Simulation summary

Task: estimate the one-shot HSE06 on r2SCAN+rVV10 orbitals and geometries result for a free-standing (110) film of 4 cation layers cut from non-polar orthorhombic (Pbcn) Hf0.5Zr0.5O2 (indexed on a 5.0 × 5.7 × 5.2 Å cell, Hf and Zr in alternate planes, with 2 H2O taken up on each face per 39 Å² cell) (remark: the same calculation in r2SCAN+rVV10 missed its lab check).
Answer: surface energy (mean of both faces, relative to the crystal and free H2O at 0 K) 0.00 J/m^2 and [E(slab + n H2O) − E(bare slab) − n E(H2O)]/n -1.740 eV